{"compound": "Y₂CSe", "space_group": "R3̄m", "method": "PBE", "remark": "doubtful", "density of states within about 0.2 eV of the Fermi energy [states/eV per atom]": 0.065}
{"compound": "ZrV2N3", "space_group": "P-3m1", "system": "(10-10) surface, 10.5 Å film", "method": "r2SCAN", "mean NN distance [Å]": 2.002, "height difference between the highest and lowest nuclei in the film [Å]": 9.423, "shortest interatomic contact [Å]": 1.857}
{"compound": "ordered Mg₀.₅Hg₀.₅Te(112̄0) surface", "space_group": "R3m", "system": "6.9 Å slab", "method": "r2SCAN", "mean NN distance [Å]": 2.765, "height difference between the highest and lowest nuclei in the film [Å]": 5.085, "shortest interatomic contact [Å]": 2.739}
{"compound": "MoGeSi", "space_group": "Fdd2", "method": "r2SCAN", "volume [Å³/atom]": 14.2}
{"compound": "WTi3Si4", "space_group": "Pmm2", "system": "neutral Si-on-W antisite, 32-atom cell", "method": "PBE", "density of states within about 0.4 eV of the Fermi energy [states/eV per atom]": 0.534}
{"compound": "Mg3Zn2O5", "space_group": "C2/m", "system": "(100) surface, 4.3 Å film", "method": "PBEsol", "electron affinity χ [eV]": 4.08}
{"compound": "IrPtSi₂", "space_group": "Pmc2₁", "system": "neutral Vac_Si defect (next to 4 Ir, 2 Pt and 2 Si), 32 atoms/cell", "method": "vdW-DF-C09", "density of states within about 0.4 eV of the Fermi energy [states/eV per atom]": 0.264}
{"compound": "3R-MoSSe", "space_group": "R3m", "system": "sheet, 1 layer", "method": "revTPSS", "remark": "doubtful: it includes the strain energy of another functional's geometry", "heat of formation [eV per atom]": -0.80}
{"compound": "GeSi₂C₂Sn", "space_group": "P3m1", "system": "neutral Si_Sn defect (site 2 of 2), 36-atom supercell, elemental reference states", "method": "PBEsol", "remark": "doubtful: it includes the strain energy of another functional's geometry", "formation energy E_f [eV]": -1.44}
{"compound": "galena (lead monosulfide)", "system": "(001) face, 17.7 Å slab", "method": "PBEsol", "electron affinity χ [eV]": 3.54, "lab value": "PbS (Fm-3m): electron affinity = 4.6 eV (300 K)"}
{"compound": "potassium tetrafluorogallate(100) surface", "space_group": "I4̄m2", "system": "14.9 Å slab", "method": "LAK", "ionization potential (IP) [eV]": 9.09}
{"compound": "CuSnO₂", "system": "2D sheet", "method": "PBEsol", "density of states within about 0.4 eV of the Fermi energy [states/eV per atom]": 0.444, "spin polarisation of the electronic states near the Fermi level [%]": 0.36, "maximum spin magnetic moment on a single atom [μ_B]": 0.193}